First-principles data

Formula & Symmetry & Functional & Result \\
\hline
LaPaSe4 & P4/mmm, No. 123 & r2SCAN+rVV10 shifted to the HSE06 gap & refractive index perpendicular to the c axis at 589 nm 3.95; n (E ∥ c, λ = 589 nm) 3.88 \\
Na2Fe(CO3)(PO4) & P21/m, No. 11 & r2SCAN+U shifted to the HSE06 gap & refractive index nb at 589 nm 1.62; refractive index at 589 nm nearly normal to the bc plane 1.65; principal refractive index at 589 nm (axis inclined 5° to c) 1.76 \\
Rb3Bi(PO4)2 & P-3m1, No. 164 & r2SCAN shifted to the HSE06 gap & refractive index perpendicular to the c axis at 589 nm 1.71; n (E ∥ c, λ = 589 nm) 1.73 \\
Ba3OTe2 & Pnma, No. 62 & r2SCAN+rVV10 shifted to the HSE06 gap & refractive index along the a axis at 589 nm 2.37; refractive index nb at 589 nm 2.39; n (E ∥ c, λ = 589 nm) 2.39 \\